First-principles data

r²SCAN run on MoW₂Si₆(001) surface (C222), film thickness 13.2 Å finished: ⟨d_NN⟩ = 2.498 Å, z_max − z_min of the slab's atomic positions = 11.10 Å, shortest interatomic distance d_min = 2.434 Å
r²SCAN run on rutile germanium dioxide(100) surface (P4₂/mnm), film thickness 6.6 Å finished: ⟨d_NN⟩ = 1.841 Å, z_max − z_min of the slab's atomic positions = 6.338 Å, shortest interatomic distance d_min = 1.815 Å
GGA-PBE run on eta-AuSn4 (Ccce), (001) surface, 6.7 Å film finished: ⟨d_NN⟩ = 2.737 Å, z_max − z_min of the slab's atomic positions = 4.896 Å, shortest interatomic distance d_min = 2.722 Å
LDA run on zinc-blende aluminum nitride(110) surface, film thickness 18.5 Å finished: ⟨d_NN⟩ = 1.856 Å, z_max − z_min of the slab's atomic positions = 16.85 Å, shortest interatomic distance d_min = 1.772 Å
GGA-PBE run on Cu3Al (Pmmn), (100) surface, 6.4 Å film finished: ⟨d_NN⟩ = 2.594 Å, z_max − z_min of the slab's atomic positions = 4.380 Å, shortest interatomic distance d_min = 2.577 Å
GGA-PBE run on GaSc₂N₃(101̄0) surface (P3̄m1), film thickness 8.2 Å finished: ⟨d_NN⟩ = 2.035 Å, z_max − z_min of the slab's atomic positions = 7.132 Å, shortest interatomic distance d_min = 1.913 Å
r²SCAN+D3(BJ) run on ScCl₃ (scandium chloride) (R3̄), isolated sheet, thickness of 3 layers finished: ⟨d_NN⟩ = 2.490 Å, thickness d from the bottommost to the topmost atom = 14.64 Å, mean interlayer d-spacing = 5.901 Å
GGA-PBE run on VWO₄(100) surface (Cmmm), film thickness 13.3 Å finished: ⟨d_NN⟩ = 1.905 Å, z_max − z_min of the slab's atomic positions = 12.79 Å, shortest interatomic distance d_min = 1.770 Å